At the r2SCAN meta-GGA level, the (P_Si + C_N) complex in β-Si₃N₄ (P6₃/m, no. 176) (0 charge state, on the nitrogen site with 3 silicon neighbors between 1.73 and 1.74 Å) shows an average partial charge from Bader analysis of 2 nitrogen atoms 2.1 Å away from the defect center of -2.25 e, a q_Bader(N) for one atom 2.2 Å from the defect center of -2.24 e, a q_Bader(Si) for one atom 2.3 Å from the defect center of 3.03 e, a q_Bader(Si) for one atom 2.4 Å from the defect center of 3.03 e, an average partial charge from Bader analysis of 2 nitrogen atoms 3.0 Å away from the defect center of -2.32 e and a q_Bader(Si) for one atom 3.0 Å from the defect center of 3.08 e.